{"formula": "cubic LiCu₂Ge", "sg": "Fm3̄m, No. 225", "xc": "r²SCAN + Boltzmann transport", "remark": "this method missed its lab check", "phonon-limited resistivity at 295 K [μΩ cm]": 7.06, "phonon-limited resistivity at 373 K [μΩ cm]": 9.08, "phonon-limited resistivity at 673 K [μΩ cm]": 16.7}
{"formula": "gaseous RhH(SiHCl2)(C2H4)(acac)", "case": "acac: acetylacetonate", "xc": "ωB97X-D3(BJ)", "dipole moment [D]": 4.39}
{"formula": "reaction Ta((CH3)3CNH)(NH2)* → Ta((CH3)3CNH2)(NH)* on N-terminated ε-TaN(10-11)", "xc": "RPBE//rev-vdW-DF2", "activation barrier from the adsorbed reactant [eV]": 1.52}
{"formula": "a-Ga₂O₃", "case": "O atom (neighbours Ga at 1.84 Å (which has 5 O), Ga at 1.93 Å (6 O), Ga at 2.12 Å (5 O), Ga at 2.15 Å (5 O)), quenched, defect-free, sample ID 1", "xc": "r²SCAN ΔSCF", "remark": "not checked against measurements; a learned potential made the glass", "core-level O 1s binding-energy shift (relative to its element's mean in the defect-free film) [eV]": -0.24}
{"formula": "gas-phase abstraction WH2Cp2 + H → WHCp2 + H2", "xc": "transition-state theory with Eckart tunneling on PBE0-D3(BJ)//ωB97X-D3(BJ)", "remark": "not checked against measurements; in ωB97M-V at 300 °C it's limited by collisions, so only an upper bound; overstated, as the saddle lies below the reactants; strong spin-orbit coupling is left out", "log10 of the rate constant in cm³ molecule⁻¹ s⁻¹ (100 °C, high-pressure limit)": -8.7, "log10 of the rate constant in cm³ molecule⁻¹ s⁻¹ (200 °C, high-pressure limit)": -8.6, "log10 of the rate constant in cm³ molecule⁻¹ s⁻¹ (300 °C, high-pressure limit)": -8.6, "log10 of the rate constant in cm³ molecule⁻¹ s⁻¹ (400 °C, high-pressure limit)": -8.5}
{"formula": "dimer-reconstructed Si(100)-(2×1) surface with each dimer atom capped by one H", "case": "etch step (*Ge)2(*GeH)SiF + HF(g) + H2O(g) → (*Ge)2SiF2 + *GeH2 + H2O(g) (HF breaking the Si-Ge dimer bond, with H2O as the proton's relay; Ge in place of three of the site's Si neighbours), surface area of 1.18 nm² per cell", "xc": "HSE06-D3(BJ)//r²SCAN+rVV10", "remark": "r2SCAN+rVV10 missed its lab check on barriers; a higher saddle may lie on the way; a lower path may exist; the saddle covers only a later part of the step; the saddle covers only part of the step", "reverse barrier (from the adsorbed products) [eV]": 1.66}
{"formula": "adsorbed CO on the Si₀.₅Ge₀.₅(100)-2×1 surface with singly H-terminated dimers (one H per dimer atom)", "case": "molecular adsorption, coverage 0.82 nm⁻²", "xc": "RPA+rSE@PBEsol//r²SCAN+rVV10", "remark": "not checked against measurements; probably bound too strongly, as single excitations are large; one random arrangement of the alloy; at best metastable, as a reacted form is lower in r2SCAN+rVV10", "adsorption energy (negative if bound) [eV]": -0.14}
{"formula": "gaseous TiCp(OH)", "case": "name: (cyclopentadienyl)(hydroxo)titanium", "xc": "binary-encounter-Bethe (BEB) theory on Hartree-Fock orbitals with an ωB97M-V threshold", "remark": "not checked against measurements; Hartree-Fock's electronic state may differ from DFT's", "total electron-impact ionization cross section at 8 eV [Å²]": 0.208, "total electron-impact ionization cross section at 10 eV [Å²]": 0.732, "total electron-impact ionization cross section at 12 eV [Å²]": 1.65, "total electron-impact ionization cross section at 15 eV [Å²]": 3.23, "total electron-impact ionization cross section at 20 eV [Å²]": 6.48, "total electron-impact ionization cross section at 30 eV [Å²]": 11.3}
{"formula": "gaseous TeO⁺", "case": "doublet, cation of: tellurium monoxide", "xc": "ωB97X-D3(BJ)", "Hirshfeld charge on the Te atom [e]": 1.11, "Hirshfeld charge on the O atom [e]": -0.12, "Hirshfeld spin population on the Te atom": 0.69, "Hirshfeld spin population on the O atom": 0.32}
{"formula": "cubic MgO", "sg": "Fm3̄m, No. 225", "case": "cleavage along the (210) plane, magnesium and oxygen in the top layer of each fracture surface, split between planes spaced 0.94 Å apart", "xc": "DFT-r2SCAN", "rigid separation energy (at a rigid opening of 0.15 Å) [J/m²]": 0.148, "rigid separation energy (at a rigid opening of 0.3 Å) [J/m²]": 0.487, "rigid separation energy (at a rigid opening of 0.45 Å) [J/m²]": 0.908, "rigid separation energy (at a rigid opening of 0.51 Å) [J/m²]": 1.085, "rigid separation energy (at a rigid opening of 0.6 Å) [J/m²]": 1.349, "rigid separation energy (at a rigid opening of 0.8 Å) [J/m²]": 1.907}
{"formula": "reaction Rh(EtCp)(cod)* → Rh(cyclo[C(CHCH3)CHCHCHCH])(cod)* + H* on Rh(111) precovered with 1.3 (EtCp) per nm²", "case": "1.57 nm² cell, cod: 1,5-cyclooctadiene", "xc": "harmonic transition-state theory on optB88-vdW//rev-vdW-DF2", "remark": "the same calculation in rev-vdW-DF2 missed its lab check on clean surfaces' barriers; any barrier to entering the layer is left out; may be too fast, as any rise to the separated fragments isn't counted", "log10 of the reaction probability per collision from the gas (300 °C, if the layer doesn't block it)": 0.0}
{"formula": "thermal ALD of CoSi2 on Si-terminated CoSi2(111) from CoCl2, then SiHCl3, then H2", "case": "doses: 10 Pa for 2 s then 100 Pa for 10 s then 100 Pa for 10 s, with 5 s purges", "xc": "a mean-field microkinetic model on RPBE//rev-vdW-DF2 (worse than guessing on published processes)", "remark": "this model missed its lab check; growth from the precursor alone may be false; some by-products' volatility is assumed; saturation is unsure, as dense layers rebuild the surface; self-limited growth, off the film's composition", "net Co growth per cycle (200 °C) [atoms/nm²]": 0.85, "net Si growth per cycle (200 °C) [atoms/nm²]": 0.00, "net Co growth per cycle (300 °C) [atoms/nm²]": 2.4, "net Si growth per cycle (300 °C) [atoms/nm²]": 0.00, "net Co growth per cycle (400 °C) [atoms/nm²]": 1.4, "net Si growth per cycle (400 °C) [atoms/nm²]": 0.00}
{"formula": "polar orthorhombic (space group No. 29) Hf₀.₅Zr₀.₅O₂ with Ca on 3.12% of cation sites, compensating V_O on 1.56% and uncompensated V_O on 3.12% of O sites", "case": "fully relaxed, single Zr₁₆Hf₁₅CaO₆₁ SQS", "xc": "DFT-r2SCAN", "remark": "not checked against measurements", "lattice constant a [Å]": 5.243, "lattice constant b [Å]": 5.056, "lattice constant c [Å]": 5.091}
{"formula": "Ru (0001), bare", "case": "reaction RuO4 → RuO3* + O* at a full inhibitor layer of ethanol (bound by EtOH → C2H5O* + ½ H2; 5.7 per nm²), less one molecule per cell,, 1.57 nm² surface unit cell, gas-phase pressure of 10 Pa", "xc": "transition-state theory on r²SCAN+rVV10", "remark": "not checked against measurements; an unconfirmed saddle; other bonds change too; the adsorbed precursor is ionized, so this holds only at about one per cell; the inhibitors move aside, over an unknown barrier; with estimated vibrations", "log10 of the net rate per site in s⁻¹, ignoring competing reactions (150 °C)": 4.3, "log10 of the net rate per site in s⁻¹, ignoring competing reactions (250 °C)": 4.3, "log10 of the net rate per site in s⁻¹, ignoring competing reactions (350 °C)": 4.2}
{"formula": "gas-phase dissociation SnMeI2⁺ → SnI2 + CH3⁺", "xc": "ωB97M-V//ωB97X-D3(BJ)", "remark": "not checked against measurements", "dissociation energy at 0 K [eV]": 3.58}
{"formula": "gas-phase dissociative electron attachment e⁻ + B(allyl)Cl2 → BCl2⁻ + allyl", "xc": "PBE0-D3(BJ)//ωB97X-D3(BJ)", "remark": "not checked against measurements", "thermochemical threshold energy at 0 K [eV]": 2.47}
{"formula": "an isolated pair of neutral Li and Zr atoms", "case": "lowest electronic state found, relative to the separate atoms", "xc": "scalar-relativistic CCSD(T)", "remark": "not checked against measurements", "interaction energy (2.4 Å apart) [eV]": -0.453}
{"formula": "scission of surface-bound Al(CH₃)₂I into surface-bound Al(CH₃)I and CH₃ on Mo(321)", "xc": "r²SCAN+rVV10//rev-vdW-DF2", "remark": "the same calculation in rev-vdW-DF2 missed its lab check; the saddle is mainly another motion than the bond's breaking; a reactant or product has no intact minimum; further bonds break past the saddle", "activation barrier from the adsorbed reactant [eV]": 0.06, "energy of the transition state relative to the gas-phase reactant [eV]": -3.46}
{"formula": "Al₂O₃ (amorphous)", "case": "one Kr atom", "xc": "rev-vdW-DF2 on r²SCAN+rVV10 geometries", "remark": "not checked against measurements; a learned potential made the glass", "solution energy at the lowest site (from the free gas, negative if bound, median over 5 cells) [eV]": 1.71}
{"formula": "TiN (100), bare", "case": "reaction Ru(tmm)(CO)3 → Ru(tmm)(CO)2* + CO* (Ru(tmm)(CO)3 = tricarbonyl(trimethylenemethane)ruthenium) at a full inhibitor layer of HCOOH (bound by HCOOH → CHO2* + ½ H2; 5.6 per nm²), 1.78 nm² surface unit cell, gas-phase pressure of 10 Pa", "xc": "transition-state theory on optB88-vdW//r²SCAN+rVV10", "remark": "not checked against measurements; a product has no bond to the surface, and might desorb; no saddle was found; the product can fall back, so it assumes a further step that takes 1 s; the products lie above the transition state; with estimated vibrations", "log10 of the net rate per site in s⁻¹, ignoring competing reactions (150 °C)": -26.4, "log10 of the net rate per site in s⁻¹, ignoring competing reactions (250 °C)": -23.9, "log10 of the net rate per site in s⁻¹, ignoring competing reactions (350 °C)": -22.2}
{"formula": "methyl-functionalized amorphous SiO₂ (model of SiOCH) with 2.8 Si-CH₃/nm² and 1.4 OH/nm²", "case": "reaction [C4H10O3P]* + Ru(tmm)(CO)3 → [C4H10O3P]Ru(tmm)(CO)2* + CO (Ru(tmm)(CO)3 = tricarbonyl(trimethylenemethane)ruthenium) at a full inhibitor layer of butylphosphonic acid (bound by BuPO3H2 + OH* → PC4H10O3* + H2O; 0.7 per nm²), 1.45 nm² surface unit cell, gas-phase pressure of 10 Pa", "xc": "transition-state theory on r²SCAN+rVV10", "remark": "not checked against measurements; an unconfirmed saddle; one patch of a glass that a learned potential made; the slab may have a lower form; with estimated vibrations", "log10 of the prefactor of the reaction from the adsorbed state in s⁻¹ (250 °C)": 13.1, "log10 of the rate constant of the reaction from the adsorbed state in s⁻¹ (250 °C)": -5.3}
{"formula": "Ruddlesden-Popper Sr4Ti3O10 with 2 Al for Ti and 1 O vacancy in 2 formula units", "case": "lowest arrangement found, stress-free, space group Amm2, the ideal Ruddlesden-Popper cell's axes a ≤ b, single domain at 0 K and fixed strain", "xc": "DFT-PBEsol", "remark": "the same calculation in r2SCAN+rVV10 missed its lab check", "mean static permittivity": 44.7, "static permittivity along a": 54.1, "static permittivity along b": 54.1, "static permittivity along c": 25.9}
{"formula": "gaseous GeMe3(NHMe)", "case": "name: trimethyl(methylamino)germane", "xc": "binary-encounter-Bethe (BEB) theory on Hartree-Fock orbitals with an ωB97M-V threshold", "remark": "not checked against measurements", "peak total electron-impact ionization cross section [Å²]": 17.5, "electron energy at the peak of the ionization cross section [eV]": 72}
{"formula": "adsorbed CHCHCCCHCHCC on Al/Ir-terminated IrAl(110)", "xc": "rev-vdW-DF2", "net Bader charge on the adsorbate [e]": -2.25, "work function change on adsorption (one adsorbate per 1.02 nm²) [eV]": -0.75, "highest harmonic wavenumber of the adsorbate [cm-1]": 3077}